{"compound": "2H-MoSe2", "space_group": "P63/mmc", "system": "start: r²SCAN", "experimental value": "smallest direct gap 1.6 eV (2H)", "method": "G0W0 from r²SCAN", "minimum direct G0W0 band gap (r2SCAN starting point) [eV]": 1.74, "direct QP gap minus fundamental QP gap (G_0W_0 from r2SCAN) [eV]": 0.26}